DFT results

formula  system  method  remark  result
bare, unpassivated (110) RuAl  surface Ru atom (bonded to 6 Al and 4 Ru, and to O of the adsorbate; level with the adsorbate-free surface's top heavy atom; one of 4 alike) beside reacted O3 (split into 3 × O (on Al and Ru)), coverage 1.00 per nm²  RPBE ΔSCF on r2SCAN+rVV10 geometries  its lab check passed, but had no case like this; its calibration, in a metal, may not carry over; other products may be lower  Ru 3d5/2 core-level binding energy (CLBE, Fermi-level reference, aligned to one measured peak) 279.02 eV
gas-phase reaction HfI4 + cyclo[OSiH2OSiH2OSiH2OSiH2] → Hf(OSiH2OSiH2OSiH2OSiH2I)I3  second reactant: a molecular model of a siloxane ring of four Si; surface modeled: silica  ωB97X-D3(BJ)  another of the model's groups binds in the highest saddle, which may lie too low  entropy of activation at 298 K with respect to the free reactants (singlet channel, 1 bar standard state) -208.8 J/(mol K); zero-point energy correction to the activation enthalpy from separated reactants (singlet pathway) 3.2 kJ/mol
amorphous InGaZnO<sub>4</sub> generated with a cooling rate of 3 K/ps  O atom (bonded to 3 In and 1 Ga; 3.76 Å from the defect) at an O vacancy (charge 0; the missing O was bonded to 2 In and 1 Ga; nearest metals Ga at 1.5 Å, In at 1.8 Å, In at 2.4 Å, Zn at 3.2 Å and Zn at 3.2 Å)  r2SCAN  not checked against measurements; a learned potential made the glass; with the core hole its sign may differ  initial-state O 1s core-level shift (CLS) from the mean O binding energy in the defect-free film 0.81 eV; initial-state oxygen 1s core-electron binding energy minus that of the same atom without the defect -0.04 eV
Pca2₁ Hf<sub>0.5</sub>Zr<sub>0.5</sub>O<sub>2</sub> with 6.25% Ga on cation sites, compensated by vacancies on 1.56% of O sites  (111) film at -1% biaxial strain, one quasi-random Hf15Zr15Ga2O63 cell  HSE06 on r2SCAN+rVV10 geometries  not checked against measurements  calculated E<sub>g</sub> (counting any defect levels) 5.2 eV